Q: What does RPBE on r2SCAN geometries give for Na impurity in NiSi$_2$ (Fm$\bar{3}$m) (element-rich limits at μ$_i$ = μ$_i$(pure element) or where a vacancy formation energy reaches zero, other compounds neglected) (remark: the same calculation in r2SCAN missed its lab check)?
A: The Q (V_Si mechanism, equilibrium, Ni-rich, from the most stable site) is 1.33 eV and the equilibrium activation energy Q for diffusion via Si vacancies in the Si-rich limit, measured from its lowest-energy site is 1.80 eV.

Q: What does DFT (r2SCAN) give for K impurity in TiSi$_2$ (Cmcm) (element-rich limits at μ$_i$ = μ$_i$(pure element) or where a vacancy formation energy reaches zero, other compounds neglected) (remark: this method missed its lab check)?
A: The Q (V_Si mechanism, equilibrium, Ti-rich, from the most stable site) is 0.39 eV and the equilibrium activation energy Q for diffusion via Si vacancies in the Si-rich limit, measured from its lowest-energy site is 1.89 eV.

Task: estimate the DFT (r2SCAN) result for Mg impurity in NbSi$_2$ (P6$_2$22) (element-rich limits at μ$_i$ = μ$_i$(pure element) or where a vacancy formation energy reaches zero, other compounds neglected) (remark: this method missed its lab check).
Answer: Q (V_Si mechanism, equilibrium, Nb-rich, from the most stable site) 2.45 eV and equilibrium activation energy Q for diffusion via Si vacancies in the Si-rich limit, measured from its lowest-energy site 3.25 eV